DFT results

At the r²SCAN+rVV10 level, TcCu2CsBr8 (No. 12) shows a calculated smallest direct band-gap energy E_g,dir of 0.05 eV.

According to r2SCAN, Fr2PdH6 (Fm-3m) has a calculated smallest direct band-gap energy E_g,dir of 3.76 eV, a calculated band gap with SOC of 3.67 eV and a calculated direct gap E_g,dir with spin-orbit coupling included of 3.67 eV.